Relaxed structures from a DFT study of the aqueous oxidation of the Si-Si bond of Si(OH)3-SiH2CH3 (a cluster model of carbon-doped silicon) by peracetic acid; 3 further explicit waters, multistep oxidation

They can include metastable forms and fragments. Learned potentials proposed many of the starting structures.

The reactants' complex (3 C, 18 H, 9 O and 2 Si atoms, singlet), relaxed in B3LYP-D4 in a continuum of water:
32
pbc="F F F"
C -3.054 -1.536 -0.837
Si -3.256 0 0.22
Si -1.206 1.099 0.461
O -0.052 0.111 1.164
O -0.623 1.589 -1.004
O -1.399 2.384 1.451
O 1.5 0.002 -1.874
O 1.223 -1.208 -1.156
C 0.486 -2.082 -1.89
C 0.28 -3.347 -1.114
O 0.098 -1.839 -3.009
O 3.438 0.987 -0.489
O 0.836 3.809 1.976
O 2.246 1.435 1.922
H -4.015 -2.057 -0.967
H -2.664 -1.271 -1.832
H -2.342 -2.233 -0.367
H -4.236 0.936 -0.401
H -3.788 -0.358 1.566
H 0.328 -0.588 0.6
H 0.125 1.087 -1.398
H -0.612 2.957 1.661
H 1.437 0.886 1.783
H 1.111 -4.031 -1.353
H -0.663 -3.81 -1.429
H 0.28 -3.162 -0.032
H 2.287 0.361 -1.323
H 3.097 1.141 0.429
H 4.185 0.376 -0.391
H 0.836 4.225 2.852
H 1.455 3.045 2.052
H 2.664 1.095 2.728

The products' complex (3 C, 18 H, 9 O and 2 Si atoms, singlet), relaxed in B3LYP-D4 in a continuum of water:
32
pbc="F F F"
C 1.493 -2.569 1.833
Si 2.805 -1.264 1.693
Si 1.113 0.957 0.25
O 1.755 2.403 -0.116
O -0.309 1.079 1.073
O 0.822 0.125 -1.14
O 2.158 0.181 1.204
O -1.119 -1.707 -0.737
C -1.776 -1.931 0.28
C -2.6 -3.167 0.471
O -1.799 -1.112 1.315
O -1.874 3.001 0.114
O 0.026 3.75 -1.729
O 0.101 1.607 -3.384
H 1.939 -3.513 2.188
H 1.02 -2.756 0.856
H 0.711 -2.264 2.547
H 3.46 -1.009 2.999
H 3.846 -1.66 0.71
H 1.216 3.004 -0.69
H -1.224 -0.297 1.183
H 0.109 -0.56 -1.055
H 0.408 1.018 -2.656
H -2.098 -3.805 1.217
H -2.695 -3.717 -0.473
H -3.591 -2.908 0.871
H -2.66 2.65 -0.333
H -0.949 1.782 0.749
H 0.171 4.623 -2.123
H 0.032 3.094 -2.474
H 0.816 1.595 -4.038
H -1.31 3.372 -0.606

An intermediate (3 C, 18 H, 9 O and 2 Si atoms, singlet), relaxed in B3LYP-D4 in a continuum of water:
32
pbc="F F F"
C 2.288 -0.384 1.04
Si 0.832 0.449 1.896
Si -1.058 0.488 0.455
O -0.689 2.155 -0.06
O -0.834 -0.138 -1.104
O -2.642 0.937 0.797
O -1.276 -1.199 1.207
O -2.509 -1.952 0.916
C -2.408 -2.807 -0.109
C -3.627 -3.673 -0.22
O -1.435 -2.866 -0.845
O 1.401 2.727 -1.278
O 3.459 2.989 0.312
O 1.342 0.508 -2.574
H 2.519 0.13 0.094
H 2.047 -1.433 0.804
H 3.19 -0.368 1.672
H 0.575 -0.231 3.198
H 1.225 1.846 2.249
H -1.407 2.585 -0.552
H -0.9 -1.114 -1.128
H -3.204 0.222 1.128
H 2.055 -0.102 -2.331
H -3.916 -3.748 -1.278
H -4.46 -3.291 0.382
H -3.357 -4.681 0.135
H 1.518 1.882 -1.842
H 0.521 2.521 -0.71
H 3.798 2.125 0.598
H 4.209 3.416 -0.133
H 0.546 0.199 -2.06
H 2.197 2.81 -0.659

An intermediate (3 C, 18 H, 9 O and 2 Si atoms, singlet), relaxed in B3LYP-D4 in a continuum of water:
32
pbc="F F F"
C 2.64 -0.392 1.302
Si 1.039 0.366 1.932
Si -0.607 0.298 0.239
O -0.079 1.993 -0.458
O -2.126 0.979 0.365
O -0.178 -0.345 -1.251
O -1.069 -1.296 0.979
O -2.279 -1.951 0.474
C -2.051 -2.861 -0.485
C -3.295 -3.634 -0.803
O -0.963 -3.023 -1.013
O 2.368 2.371 -1.302
O -0.69 4.083 1.042
O 2.219 -0.014 -2.57
H 2.997 0.146 0.41
H 2.482 -1.446 1.024
H 3.429 -0.35 2.071
H 0.61 -0.33 3.177
H 1.28 1.789 2.312
H -0.333 2.783 0.106
H -2.78 0.426 0.815
H -0.266 -1.32 -1.267
H 1.361 -0.179 -2.108
H -4.193 -3.157 -0.392
H -3.186 -4.638 -0.362
H -3.377 -3.744 -1.893
H 2.486 1.514 -1.789
H 0.875 2.137 -0.761
H -0.489 3.875 1.969
H -1.641 4.281 1.037
H 2.819 -0.698 -2.238
H 2.997 2.334 -0.565

A reactant or product on its own (1 C, 8 H, 4 O and 2 Si atoms, singlet), relaxed in B3LYP-D4 in a continuum of water:
15
pbc="F F F"
C -0.183 -2.187 -0.568
Si 0.995 -0.869 -1.132
O 0.906 0.453 -0.132
Si -0.098 1.37 0.746
O -1.418 1.587 -0.202
O 0.613 2.771 1.192
O -0.464 0.705 2.194
H -1.222 -1.819 -0.594
H 0.05 -2.503 0.462
H -0.114 -3.07 -1.225
H 0.682 -0.424 -2.514
H 2.403 -1.334 -1.089
H -2.165 2.099 0.144
H 0.919 3.381 0.505
H -0.903 -0.159 2.212
